With r2SCAN+rVV10, we obtain for N-doped 180° (110) domain wall (N on the O site) in the polar orthorhombic Pca2_1 phase of HfO2 (with the tetragonal pattern reversed and the polar layers in register, charge -1, defect at (0.25, 0.75, 0.25) of the non-polar parent's cell, 3-fold O site, one defect per 73 Å² of wall, wall moving with oxygen crossing the cation plane) (remark: not checked against measurements; depends on the cell's width) a barrier for the same area of wall without the defect of 0.264 eV.
Calculations on Al in place of Hf at the 180° domain wall on (100) in polar orthorhombic (Pca21) HfO2 (with the tetragonal pattern kept and the polar layers in register, charge -1, defect at (0, 0, 0) of the non-polar parent's cell, one defect per 51 Å² of wall, wall moving with oxygen staying in its cation tetrahedron) with HSE06 on r2SCAN+rVV10 geometries (remark: not checked against measurements; depends on the cell's width) yield a barrier for the same area of wall without the defect of 0.337 eV.
Calculations on Zr in place of Al at the 180° domain wall on (11-20) in wurtzite AlN (the armchair inversion boundary, charge +1, one defect per 107 Å² of wall, wall moving held flat) with LDA on r2SCAN+rVV10 geometries (remark: not checked against measurements) yield a barrier for the same area of wall without the defect of 1.946 eV.
With PBEsol on r2SCAN+rVV10 geometries, we obtain for a proton bound to O at the 180° domain wall on (11-20) in R3c LiNbO3 (the Y wall, charge +1, defect at (0.25, 0.625, 0.875) of the non-polar parent's rhombohedral cell, one defect per 82 Å² of wall) (remark: not checked against measurements) a barrier for the same area of wall without the defect of 0.172 eV.
Calculations on an O vacancy at the 180° domain wall on (100) in tetragonal BaTiO3 (with a and b clamped to SrTiO3, charge +2, defect at (0.5, 0.5, 0) of the non-polar parent's cell, one defect per 65 Å² of wall, wall moving held flat) with r2SCAN on r2SCAN+rVV10 geometries (remark: not checked against measurements) yield a barrier for the same area of wall without the defect of 0.312 eV.
Calculations on Hf_Al substitutional defect at the 180° DW on (21-30) in wz-AlN (an IDB* with a kink every 2½ cells, whose step moves those kinks, charge +1, one defect per 123 Å² of wall) with LDA on r2SCAN+rVV10 geometries (remark: not checked against measurements) yield a barrier for the same area of wall without the defect of 1.448 eV.
Calculations on Mg-doped 180° (010) domain wall (Mg on the Hf site) in the polar orthorhombic Pca2_1 phase of HfO2 (with the tetragonal pattern reversed and the polar layers in register, which is locally Pbca, charge -2, defect at (0, 0, 0) of the non-polar parent's cell, one defect per 53 Å² of wall, wall moving with oxygen crossing the cation plane) with HSE06 on r2SCAN+rVV10 geometries (remark: not checked against measurements) yield a barrier for the same area of wall without the defect of 0.930 eV.
With HSE06 on r2SCAN+rVV10 geometries, we obtain for Ge_Al substitutional defect at the 180° DW on (10-10) in wz-AlN (the zigzag inversion boundary IDB*, charge +1, one defect per 93 Å² of wall, wall moving held flat) (remark: not checked against measurements) a barrier for the same area of wall without the defect of 3.071 eV.
With r2SCAN on r2SCAN+rVV10 geometries, we obtain for Mg_Al substitutional defect at the 180° DW on (10-10) in wz-AlN (the zigzag inversion boundary IDB*, charge -1, one defect per 93 Å² of wall, wall moving held flat) (remark: not checked against measurements) a barrier for the same area of wall without the defect of 3.110 eV.
With r2SCAN on r2SCAN+rVV10 geometries, we obtain for a proton bound to O at the 180° domain wall on (110) in polar orthorhombic (Pca21) HfO2 (with the tetragonal pattern reversed and the polar layers in register, charge +1, defect at (0.25, 0.75, 0.25) of the non-polar parent's cell, 3-fold O site, one defect per 73 Å² of wall, wall moving with oxygen crossing the cation plane) (remark: not checked against measurements; depends on the cell's width) a barrier for the same area of wall without the defect of 0.283 eV.
With PBEsol on r2SCAN+rVV10 geometries, we obtain for Al in place of Zn at the 180° domain wall on (21-30) in wurtzite ZnO (an IDB* with a kink every 2½ cells, whose step moves those kinks, charge +1, one defect per 89 Å² of wall) (remark: not checked against measurements) a barrier for the same area of wall without the defect of 0.482 eV.
With PBEsol on r2SCAN+rVV10 geometries, we obtain for a vacancy of O at the 180° domain wall on (11-20) in R3c LiNbO3 (the Y wall, charge +2, defect at (0.25, 0.625, 0.875) of the non-polar parent's rhombohedral cell, one defect per 82 Å² of wall) (remark: not checked against measurements) a barrier for the same area of wall without the defect of 0.172 eV.
Calculations on Hf_Ga substitutional defect at the 180° DW on (10-10) in wz-GaN (the zigzag inversion boundary IDB*, charge +1, one defect per 99 Å² of wall, wall moving held flat) with LDA on r2SCAN+rVV10 geometries (remark: not checked against measurements) yield a barrier for the same area of wall without the defect of 3.459 eV.
With LDA on r2SCAN+rVV10 geometries, we obtain for V_O at a (11-20) 180° domain wall in wurtzite ZnO (the armchair inversion boundary, charge +2, one defect per 116 Å² of wall, wall moving held flat) (remark: not checked against measurements) a barrier for the same area of wall without the defect of 1.039 eV.
With r2SCAN+rVV10, we obtain for Sr-doped 180° (010) domain wall (Sr on the Hf site) in the polar orthorhombic Pca2_1 phase of Hf0.5Zr0.5O2 (with the tetragonal pattern reversed and the polar layers in register, which is locally Pbca, cations ordered in planes that alternate along c, charge -2, defect at (0, 0, 0) of the non-polar parent's cell, one defect per 53 Å² of wall, wall moving with oxygen crossing the cation plane) (remark: not checked against measurements) a barrier for the same area of wall without the defect of 0.743 eV.
With LDA on r2SCAN+rVV10 geometries, we obtain for Si-doped 180° (100) domain wall (Si on the Hf site) in the polar orthorhombic Pca2_1 phase of Hf0.5Zr0.5O2 (with the tetragonal pattern kept and the polar layers in register, cations ordered in planes that alternate along c, charge 0, defect at (0, 0, 0) of the non-polar parent's cell, one defect per 51 Å² of wall, wall moving with oxygen staying in its cation tetrahedron) (remark: not checked against measurements; depends on the cell's width) a barrier for the same area of wall without the defect of 0.293 eV.
With r2SCAN on r2SCAN+rVV10 geometries, we obtain for Sc in place of Hf at the 180° domain wall on (010) in polar orthorhombic (Pca21) Hf0.5Zr0.5O2 (with the tetragonal pattern kept and the polar layers in register, cations ordered in planes that alternate along c, charge -1, defect at (0, 0, 0) of the non-polar parent's cell, one defect per 53 Å² of wall, wall moving with oxygen staying in its cation tetrahedron) (remark: not checked against measurements) a barrier for the same area of wall without the defect of 0.158 eV.
With HSE06 on r2SCAN+rVV10 geometries, we obtain for La in place of Hf paired with a vacancy of O at the 180° domain wall on (100) in polar orthorhombic (Pca21) HfO2 (with the tetragonal pattern kept and the polar layers in register, charge +1, defect at (0.5, 0, 0.5) and (0.25, -0.25, 0.25) of the non-polar parent's cell, 3-fold O site, one defect per 51 Å² of wall, wall moving with oxygen staying in its cation tetrahedron) (remark: not checked against measurements; depends on the cell's width) a barrier for the same area of wall without the defect of 0.337 eV.
With r2SCAN+rVV10, we obtain for Gd in place of Zr at the 180° domain wall on (010) in polar orthorhombic (Pca21) ZrO2 (with the tetragonal pattern kept and the polar layers in register, charge -1, defect at (0, 0, 0) of the non-polar parent's cell, one defect per 54 Å² of wall, wall moving with oxygen staying in its cation tetrahedron) (remark: not checked against measurements) a barrier for the same area of wall without the defect of 0.096 eV.
With HSE06 on r2SCAN+rVV10 geometries, we obtain for Sn_Al substitutional defect at the 180° DW on (11-20) in wz-AlN (the armchair inversion boundary, charge +1, one defect per 107 Å² of wall, wall moving held flat) (remark: not checked against measurements) a barrier for the same area of wall without the defect of 2.017 eV.
With HSE06 on r2SCAN+rVV10 geometries, we obtain for an Y_Hf–V_O pair at the 180° domain wall lying in the (100) plane of the polar o-phase (Pca2₁) of HfO2 (with the tetragonal pattern reversed and the polar layers in register, charge +1, defect at (0, 0, 0) and (0.25, -0.25, 0.25) of the non-polar parent's cell, 3-fold O site, one defect per 51 Å² of wall, wall moving with oxygen crossing the cation plane) (remark: not checked against measurements) a barrier for the same area of wall without the defect of 0.097 eV.
With r2SCAN+rVV10, we obtain for La-doped 180° (100) domain wall (La on the Hf site) in the polar orthorhombic Pca2_1 phase of Hf0.5Zr0.5O2 (with the tetragonal pattern reversed and the polar layers in register, cations ordered in planes that alternate along c, charge -1, defect at (0, 0, 0) of the non-polar parent's cell, one defect per 51 Å² of wall, wall moving with oxygen crossing the cation plane) (remark: not checked against measurements) a barrier for the same area of wall without the defect of 0.112 eV.
With r2SCAN on r2SCAN+rVV10 geometries, we obtain for Ca_Al substitutional defect at the 180° DW on (10-10) in wz-AlN (the zigzag inversion boundary IDB*, charge -1, one defect per 93 Å² of wall, wall moving held flat) (remark: not checked against measurements) a barrier for the same area of wall without the defect of 3.110 eV.
With PBEsol on r2SCAN+rVV10 geometries, we obtain for an O vacancy at the 180° domain wall on (010) in polar orthorhombic (Pca2₁) HfO2 (with the tetragonal pattern kept and the polar layers in register, charge +2, defect at (0.25, 0.75, 0.25) of the non-polar parent's cell, 3-fold O site, one defect per 53 Å² of wall, wall moving with oxygen staying in its cation tetrahedron) (remark: not checked against measurements) a barrier for the same area of wall without the defect of 0.234 eV.